First-principles data

LAK ΔSCF on r2SCAN geometries run on m-phase HfO2(001) contacted on both sides by Ti3AlC(001), Hf atom (bonded to 5 O at 1.97 to 2.29 Å and 1 N at 2.75 Å; bonded to the added N; 2.7 Å into the monoclinic HfO2(001) from the electrode's outer plane) at interstitial N (0.4 Å outside the electrode's outer plane) in a stack (remark: atoms' shifts narrowly missed their lab check; one small model of the interface; the stack's own moments are left out; without the defect, a final state screened by an electron from the metal, up to 1 eV under the poorly screened one; a final state screened by an electron from the metal, up to 1 eV under the poorly screened one; the frozen core made Hf's shifts 21% too large in test molecules) finished: defect-induced shift in the Hf 4f binding energy of the same atom = 0.30 eV
r2SCAN ΔSCF run on HfZrO4 in Pc, yttrium atom occupying a zirconium lattice site (Y_Zr), polar orthorhombic phase, Hf and Zr in alternate (001) planes, charge -1, atom: Hf with 7 O at 2.04 to 2.28 Å, 3.7 Å from the defect (remark: such values missed their lab check, which had only other elements; the frozen core may make Hf's shifts 10 to 20% too large) finished: Hf 4f core-level binding energy shift from the defect-free crystal = -0.24 eV, initial-state component of the hafnium 4f XPS chemical shift, referenced to the defect-free host = -0.24 eV, ΔEB(Hf 4f) due to final-state effects (vs. the pristine host) = 0.00 eV
LAK ΔSCF on r2SCAN geometries run on TiN(001)/a-HfO2/TiN(001) (+5.2 O/nm²), Hf atom (bonded to 7 O at 2.07 to 2.48 Å and 1 Cl at 2.76 Å; bonded to the added Cl; 3.4 Å into the amorphous HfO2 from the electrode's outer plane) at Cl on O's site (2.3 Å into the amorphous HfO2 from the electrode's outer plane) in a stack (remark: atoms' shifts narrowly missed their lab check; one small model of the interface; the stack has a lower, rebuilt form; a final state screened by an electron from the metal, up to 1 eV under the poorly screened one; the frozen core made Hf's shifts 21% too large in test molecules) finished: defect-induced shift in the Hf 4f binding energy of the same atom = -0.05 eV
PBEsol ΔSCF on HSE06 geometries run on amorphous HfO2/amorphous SiO2 heterostructure, Hf atom (bonded to 6 O at 1.94 to 2.19 Å; 0.2 Å into the amorphous HfO2 from the interface) in a stack (remark: atoms' shifts narrowly missed their lab check; one small model of the interface; the frozen core made Hf's shifts 21% too large in test molecules) finished: EB − ⟨EB⟩ for Hf 4f (average taken inside the amorphous HfO2) = -0.09 eV, ΔEB(Hf 4f, initial state) relative to the amorphous HfO2 interior mean = -0.38 eV, electronic relaxation contribution to the Hf 4f BE shift from the average over interior hafnium atoms of the amorphous HfO2 = 0.29 eV
r2SCAN ΔSCF run on alpha-quartz SiO2, defect pair of a hafnium atom occupying a silicon lattice site and a missing oxygen atom (Hf_Si–v_O), charge 0, atom: Hf with 3 O at 1.90 to 1.92 Å, part of the defect (remark: such values missed their lab check, which had only other elements; the frozen core may make Hf's shifts 10 to 20% too large) finished: ΔEB(Hf 4f) relative to Hf_Si (q = 0) = 0.03 eV, initial-state term of ΔEB(Hf 4f) (reference: Hf on the Si site, defect charge 0) = 0.34 eV, Hf 4f XPS shift due to final-state effects (referenced to hafnium substituting for silicon in the 0 charge state) = -0.31 eV
HSE06 ΔSCF on r2SCAN geometries run on monoclinic HfO2 in P2_1/c, vanadium atom occupying a hafnium lattice site, charge +1, atom: Hf with 7 O at 2.03 to 2.20 Å, 3.9 Å from the defect (remark: such values missed their lab check, which had only other elements; the frozen core may make Hf's shifts 10 to 20% too large) finished: Hf 4f core-level binding energy shift from the defect-free crystal = 0.40 eV
r2SCAN ΔSCF run on amorphous HfO2 layer contacted on both sides by W(110), Hf atom (bonded to 4 O at 2.00 to 2.04 Å and 1 W at 3.18 Å; 2.5 Å into the amorphous HfO2 from the electrode's outer plane) in a stack (remark: atoms' shifts narrowly missed their lab check; one small model of the interface; the stack has a lower, rebuilt form; a final state screened by an electron from the metal, up to 1 eV under the poorly screened one; the shift's zero is unsure by a few tenths of an eV; the frozen core made Hf's shifts 21% too large in test molecules) finished: Hf 4f binding energy shift relative to the average in amorphous HfO2 at 3 to 5.5 Å from the metal = -0.92 eV
r2SCAN ΔSCF on HSE06 geometries run on amorphous La2O3 on amorphous HfO2, Hf atom (bonded to 7 O at 1.94 to 2.76 Å; 0.8 Å into the amorphous HfO2 from the interface) in a stack (remark: atoms' shifts narrowly missed their lab check; one small model of the interface; the frozen core made Hf's shifts 21% too large in test molecules) finished: EB − ⟨EB⟩ for Hf 4f (average taken inside the amorphous HfO2) = -0.34 eV
PBEsol ΔSCF on HSE06+D3(BJ) geometries run on amorphous HfO2 on single-layer MoS2, Hf atom (bonded to 6 O at 1.92 to 2.42 Å; 5.7 Å into the amorphous HfO2 from the interface) in a stack (remark: atoms' shifts narrowly missed their lab check; one small model of the interface; the frozen core made Hf's shifts 21% too large in test molecules) finished: EB − ⟨EB⟩ for Hf 4f (average taken inside the amorphous HfO2) = -0.27 eV, ΔEB(Hf 4f, initial state) relative to the amorphous HfO2 interior mean = -0.33 eV, electronic relaxation contribution to the Hf 4f BE shift from the average over interior hafnium atoms of the amorphous HfO2 = 0.06 eV
r2SCAN ΔSCF on HSE06+D3(BJ) geometries run on amorphous HfO2 on single-layer WS2, Hf atom (bonded to 5 O at 1.93 to 2.43 Å and 1 S at 2.94 Å; 1.4 Å into the amorphous HfO2 from the interface) in a stack (remark: atoms' shifts narrowly missed their lab check; one small model of the interface; the frozen core made Hf's shifts 21% too large in test molecules) finished: EB − ⟨EB⟩ for Hf 4f (average taken inside the amorphous HfO2) = -0.15 eV
HSE06 ΔSCF run on (100)-oriented orthorhombic Hf0.5Zr0.5O2 on amorphous SiO2, Hf atom (bonded to 5 O at 1.94 to 2.32 Å and 1 Zr at 3.38 Å; 1.8 Å from the defect's centre; 1.5 Å into the orthorhombic Hf0.5Zr0.5O2 from the interface) at an O vacancy (charge -2; 1.8 Å into the orthorhombic Hf0.5Zr0.5O2 from the interface) in a stack (remark: atoms' shifts narrowly missed their lab check; one small model of the interface; the alloy is an ordered stand-in; the frozen core made Hf's shifts 21% too large in test molecules) finished: defect-induced shift in the Hf 4f binding energy of the same atom = -2.03 eV
r2SCAN ΔSCF on HSE06 geometries run on amorphous HfO2/amorphous In3GaZn2O8 heterostructure, Hf atom (bonded to 6 O at 2.02 to 2.25 Å; 0.1 Å into the amorphous In3GaZn2O8 from the interface) in a stack (remark: atoms' shifts narrowly missed their lab check; one small model of the interface; the frozen core made Hf's shifts 21% too large in test molecules; includes this model's interface dipole) finished: EB − ⟨EB⟩ for Hf 4f (average taken inside the amorphous HfO2) = 0.42 eV
LAK ΔSCF on r2SCAN geometries run on amorphous HfO2 between Pt(111) electrodes, Hf atom (bonded to 4 O at 1.94 to 2.14 Å and 1 Pt at 2.63 Å; 2.3 Å into the amorphous HfO2 from the electrode's outer plane) in a stack (remark: atoms' shifts narrowly missed their lab check; one small model of the interface; the stack has a lower, rebuilt form; the shift's zero is unsure by a few tenths of an eV; the frozen core made Hf's shifts 21% too large in test molecules) finished: Hf 4f binding energy shift relative to the average in amorphous HfO2 at 3 to 5.5 Å from the metal = -0.65 eV
HSE06 ΔSCF run on amorphous HfO2/amorphous Al2O3 heterostructure, Hf atom (bonded to 6 O at 1.98 to 2.22 Å; 2.3 Å from the defect's centre; 3.7 Å into the amorphous HfO2 from the interface) at an O vacancy (charge +2; 4.1 Å into the amorphous HfO2 from the interface) in a stack (remark: atoms' shifts narrowly missed their lab check; one small model of the interface; the frozen core made Hf's shifts 21% too large in test molecules) finished: defect-induced shift in the Hf 4f binding energy of the same atom = 0.60 eV
r2SCAN ΔSCF on HSE06 geometries run on HfO2/SiO2 on Si(110), Hf atom (bonded to 6 O at 1.97 to 2.26 Å; bonded to the added O; 0.3 Å into the amorphous SiO2 from the SiO2/HfO2 interface nearest the channel's lower face) at interstitial O (charge -2; 0.8 Å into the amorphous HfO2 from the SiO2/HfO2 interface nearest the channel's lower face) in a stack (remark: atoms' shifts narrowly missed their lab check; one small model of the interface; includes a wider rearrangement of the stack; a final state kept from drawing electrons into an empty level; the frozen core made Hf's shifts 21% too large in test molecules; includes this model's interface dipole) finished: Hf 4f core-electron binding energy shift (ΔCEBE), zeroed at the interior average of the amorphous HfO2 film without the defect = -0.26 eV
r2SCAN ΔSCF on HSE06 geometries run on amorphous HfO2/amorphous InGaZnO4 heterostructure, Hf atom (bonded to 5 O at 1.95 to 2.12 Å; 2.8 Å into the amorphous HfO2 from the interface) in a stack (remark: atoms' shifts narrowly missed their lab check; one small model of the interface; the frozen core made Hf's shifts 21% too large in test molecules) finished: EB − ⟨EB⟩ for Hf 4f (average taken inside the amorphous HfO2) = -0.17 eV